Calculated properties

Crystal  Space group  System  Method  Remark  Result  observed
tetragonal CrAl  #129  -  DFT-r2SCAN  -  N(E) within ~0.2 eV of E_F 0.423 states/eV per atom; mean carrier speed at the Fermi energy 4.088 10⁵ m/s; Hill-averaged shear modulus G_H 117.7 GPa; VRH-averaged elastic modulus E 287.3 GPa; elastic constant C11 321.8 GPa; elastic constant C12 99.77 GPa  -
orthorhombic Co₂Pt  #63  [100] axis strained by -3.6%, remaining dimensions unchanged  r2SCAN+rVV10  -  N(E) within ~0.2 eV of E_F 0.611 states/eV per atom; spin polarization around the Fermi energy -60.39 %; largest on-site spin moment 1.980 μB; m_L (most magnetic element) 0.045 μB; strain energy per atom 18.37 meV atom⁻¹; uniaxial normal stress (compression negative) -14.10 GPa  -
cubic Zn₂Si  #225  -  DFT-PBEsol  -  N(E) within ~0.2 eV of E_F 0.220 states/eV per atom; mean carrier speed at the Fermi energy 10.11 10⁵ m/s  -
tetragonal Ti₄Mn₃Pd  #123  uniaxial strain ∥ [110]: +1.6%  DFT-r2SCAN  doubtful  N(E) within ~0.2 eV of E_F 0.721 states/eV per atom; spin polarization around the Fermi energy -54.28 %; largest on-site spin moment 2.600 μB; strain energy per atom 2.063 meV atom⁻¹; uniaxial normal stress (compression negative) 2.743 GPa  -
Pd2Ge  P4/nmm  +2.4% biaxial strain in the (001) plane  LAK  -  N(E) within ~0.2 eV of E_F 0.188 states/eV per atom  -
tetragonal VCrPt₆  #123  +0.75% equibiaxial strain in (001)  DFT-r2SCAN  -  N(E) within ~0.2 eV of E_F 0.955 states/eV per atom; spin polarization around the Fermi energy 44.90 %; largest on-site spin moment 3.390 μB; strain energy per atom 1.928 meV atom⁻¹; average in-plane stress (tensile positive) 2.498 GPa  -
rhombohedral TiBi₂FeO₆  #148  -  DFT-PBEsol  -  N(E) within ~0.2 eV of E_F 0.382 states/eV per atom; spin polarization around the Fermi energy -99.71 %; largest on-site spin moment 3.572 μB  -
hexagonal PdS  #194  -  DFT-r2SCAN  -  N(E) within ~0.2 eV of E_F 0.468 states/eV per atom; mean carrier speed at the Fermi energy 4.043 10⁵ m/s; elastic constant C11 135.4 GPa; elastic constant C12 150.9 GPa; elastic constant C13 113.8 GPa; elastic constant C33 209.4 GPa  -
rhombohedral KSn₂As₂  #166  -  revTPSS  -  N(E) within ~0.2 eV of E_F 0.348 states/eV per atom  -
LaCuO3  Pm-3m  at 4 GPa  HSE12s  -  N(E) within ~0.2 eV of E_F 0.170 states/eV per atom  -
tetragonal La₅BiSe₄  #87  -  LAK  -  N(E) within ~0.2 eV of E_F 0.528 states/eV per atom  -
orthorhombic ZrTa₂Ti₃Sn₃  #38  -  DFT-HSE06  -  N(E) within ~0.2 eV of E_F 0.303 states/eV per atom  -
cubic perovskite SrFeO3  Pm-3m  -1% biaxial strain in the (111) plane  DFT-PBEsol  -  N(E) within ~0.2 eV of E_F 0.226 states/eV per atom; spin polarization around the Fermi energy -31.20 %; largest on-site spin moment 2.766 μB; strain energy per atom 2.810 meV atom⁻¹; average in-plane stress (tensile positive) -3.786 GPa  unstrained SrFeO3 (perovskite, Pm-3m): ordered moment = 2.7 μB (for Fe, 77 K, helical spin structure)
tetragonal Ca₂LiZn₃Al₄  #115  -  DFT-r2SCAN  doubtful  N(E) within ~0.2 eV of E_F 0.369 states/eV per atom  -
tetragonal NbTiMoCo  #99  using the HfTiMoCo cell parameters  DFT (LDA)  -  N(E) within ~0.2 eV of E_F 0.863 states/eV per atom; mean carrier speed at the Fermi energy 2.431 10⁵ m/s  -
monoclinic Ta₂WMo₆  #12  uniaxial strain ∥ [001]: -1%  DFT-PBEsol  -  N(E) within ~0.2 eV of E_F 0.505 states/eV per atom; strain energy per atom 1.642 meV atom⁻¹; uniaxial normal stress (compression negative) -3.232 GPa  -
tetragonal CeOF  #129  -  DFT-PBEsol  doubtful  N(E) within ~0.2 eV of E_F 1.868 states/eV per atom  -
GeC  Imm2  on the lattice of SiC  vdW-DF2  -  N(E) within ~0.2 eV of E_F 0.166 states/eV per atom  -
orthorhombic Ag₇In  #69  using the Ag₇Al cell parameters  DFT-PBEsol  -  N(E) within ~0.2 eV of E_F 0.274 states/eV per atom  -
HfPd  P4/nmm  -  DFT-HSE06  -  N(E) within ~0.2 eV of E_F 0.517 states/eV per atom; mean carrier speed at the Fermi energy 3.158 10⁵ m/s; Hill-averaged shear modulus G_H 61.18 GPa; VRH-averaged elastic modulus E 160.6 GPa; elastic constant C11 191.2 GPa; elastic constant C12 125.9 GPa  -
tetragonal In₄N₂AsSb  #115  -  DFT-PBEsol  -  N(E) within ~0.2 eV of E_F 0.262 states/eV per atom  -
tetragonal CaSrV₂O₆  #121  under 4 GPa pressure  PBEsol+U  -  N(E) within ~0.2 eV of E_F 0.329 states/eV per atom  -
TiWNbC3  P3m1  -  MS2  -  N(E) within ~0.2 eV of E_F 0.357 states/eV per atom  -
trigonal Cr₄Co₂CAs  #164  using the Cr₄Zn₂CAs cell parameters  DFT-HSE06  -  N(E) within ~0.2 eV of E_F 0.392 states/eV per atom; spin polarization around the Fermi energy -4.26 %; largest on-site spin moment 3.754 μB  -
tetragonal MgNi₈  #139  -  SCAN+rVV10  -  N(E) within ~0.2 eV of E_F 0.957 states/eV per atom; spin polarization around the Fermi energy -66.35 %; largest on-site spin moment 0.640 μB  -
Pd3TeSe5  R3  -  r2SCAN-L  -  N(E) within ~0.2 eV of E_F 0.410 states/eV per atom  -
tetragonal Ta₂Ru₄NiRh  #123  -  TM  -  N(E) within ~0.2 eV of E_F 0.933 states/eV per atom  -
CaYB2S6  R-3  -  WC  doubtful: the average over energy may be far from the value at the Fermi level itself, and can even change the other way  N(E) within ~0.2 eV of E_F 0.698 states/eV per atom  -
Hf2Ge  I4/mcm  +1.5% uniaxial strain along [110]  DFT-HSE06  -  N(E) within ~0.2 eV of E_F 0.335 states/eV per atom; strain energy per atom 2.688 meV atom⁻¹; uniaxial normal stress (compression negative) 3.169 GPa  -
monoclinic Ag₄AuIn₃  #10  using the Ag₄CuIn₃ cell parameters  WC  -  N(E) within ~0.2 eV of E_F 0.244 states/eV per atom  -
CrRh3  Pm-3m  +3.6% uniaxial strain along [111]  MN15-L  doubtful  N(E) within ~0.2 eV of E_F 1.095 states/eV per atom; mean carrier speed at the Fermi energy 4.388 10⁵ m/s; spin polarization around the Fermi energy 24.26 %; largest on-site spin moment 3.562 μB  -
cubic perovskite SrNbO3  Pm-3m  -  WC  -  N(E) within ~0.2 eV of E_F 0.243 states/eV per atom  -